- CoO [P42/mnm]: r2SCAN+U rigidity modulus 27 GPa, Young modulus 77 GPa; vs observed: CoO (Fm-3m): Young's modulus = 170 GPa; CoO (rock salt, Fm-3m): shear modulus = 72 GPa (single crystal, 300 K, Hill average from single-crystal constants, resonance)
- triclinic Cu3Si4O10(OH)2·H2O [P1]: r2SCAN+U+rVV10 rigidity modulus 33 GPa, Young modulus 85 GPa